Calculated properties

orthorhombic In3RhIr2Ti2Zr (space group Amm2, #38)
functional: HSE06
energy of mixing from Zr3Ir2RhIn3 and Ti3Ir2RhIn3 in the P-62m structure: 13.73 meV/atom